methylated amorphous SiO2 (a model of SiOCH), with 2.8 Si-CH3 and 1.4 OH per nm², reaction Ru(tmm)(CO)3 → Ru(tmm)(CO)2* + CO (Ru(tmm)(CO)3 = tricarbonyl(trimethylenemethane)ruthenium) at a full inhibitor layer of 1,3-dimethylimidazol-2-ylidene (bound by IMe + H* → C5H9N2*; 0.7 per nm²), 1.45 nm² cell, gas at 10 Pa by transition-state theory on ωB97M-V//r2SCAN+rVV10 (remark: not checked against measurements; an unconfirmed saddle; one patch of a glass that a learned potential made; the slab may have a lower form; with estimated vibrations) => Arrhenius activation energy referenced to the adsorbed state at 250 °C 1.64 eV, common logarithm of the forward reaction rate coefficient (per second, from the adsorbed state) at 250 °C -2.7, common logarithm of the rate coefficient for the reverse process (per second) at 250 °C 7.0, base-10 logarithm of the reactive sticking coefficient, 250 °C -15.7